According to r2SCAN, SrCu₂S₂ [P3̄m1] has a mean atomic volume of 18.6 Å³ per atom.
At the rSCAN level, elpasolite Cs₂NaYBr₆ (biaxially strained by -0.8% in the (001) plane) (remark: doubtful) shows a harmonic mean of the directional hole effective masses of 1.357 mₑ.
At the PBEsol+DMFT level, CoAu3 [Pm-3m] (on the lattice of CoPt3) shows a largest long-lived d-shell local moment in the paramagnetic state of 1.808 Bohr magnetons, a max. instantaneous d moment of 1.910 Bohr magnetons and a quasiparticle mass enhancement factor m*/mb of 5.581.
According to PBEsol, Lu₂S₃ [Pnma] has a conduction-band effective mass of 0.39 mₑ.
According to PBEsol, KAlSTe [I2₁2₁2₁] (constrained to the AgAlSTe lattice) has a harmonic mean of the directional hole effective masses of 1.104 mₑ.
At the PBEsol level, Ga₆P₂AsSb₃ [P3m1] (biaxially strained by +1% in the (0001) plane) shows a mean atomic volume of 25.1 Å³ per atom.
At the r2SCAN level, WCrSi₄C₆ [P3m1] (biaxially strained by +2.4% in the (0001) plane) shows a mean atomic volume of 11.4 Å³ per atom.
At the v2-sregTM level, Ge₂Si₁₁C [Imm2] (constrained to the Sn₂Si₁₁C lattice) shows a density of states N(E) averaged over approximately EF ± 0.4 eV of 0.052 states/eV per atom.